DFT results

Formula, Space group, Method, Result
Ni12CuZn3, #123, r²SCAN, resistivity times mean free path along worst axis 9.66 ×10⁻¹⁶ Ω m²; spin polarisation of current 36 %
Ti2CoRh, P4/mmm, r²SCAN, resistivity times mean free path along worst axis 26.9 ×10⁻¹⁶ Ω m²
TiTa3Mo, #8, r²SCAN, resistivity times mean free path along worst axis 10.1 ×10⁻¹⁶ Ω m²
CaCo2Ga9, P6/mmm, r²SCAN, resistivity times mean free path along worst axis 34.3 ×10⁻¹⁶ Ω m²
Mn2Pd3Au4, #12, r²SCAN, resistivity times mean free path along worst axis 24.3 ×10⁻¹⁶ Ω m²
V2CoRh6, Fmmm, r²SCAN, resistivity times mean free path along worst axis 12.3 ×10⁻¹⁶ Ω m²; spin polarisation of current -12 %
Sc6CoGa2, #189, r²SCAN, resistivity times mean free path along worst axis 52.1 ×10⁻¹⁶ Ω m²; spin polarisation of current 14 %
BaNiIrAs2, #119, r²SCAN, resistivity times mean free path along worst axis 26.6 ×10⁻¹⁶ Ω m²
YNi2GeSi, #107, r²SCAN, resistivity times mean free path along worst axis 12.1 ×10⁻¹⁶ Ω m²
BiCu2Te2, P63/mmc, r2SCAN+rVV10, resistivity times mean free path along worst axis 26.5 ×10⁻¹⁶ Ω m²
WPdPt14, #123, r²SCAN, resistivity times mean free path along worst axis 9.25 ×10⁻¹⁶ Ω m²
Ni4ZnAl5, P4/mmm, r²SCAN, resistivity times mean free path along worst axis 13.3 ×10⁻¹⁶ Ω m²